Calculated properties

r²SCAN gives Al<sub>4</sub>NAs<sub>2</sub>Sb [I-42m] (pressure: 0.5 GPa) an atomic volume of 20.0 Å³ per atom.
optB88-vdW predicts that RuMoNbZr [F-43m] has an atomic volume of 17.0 Å³ per atom.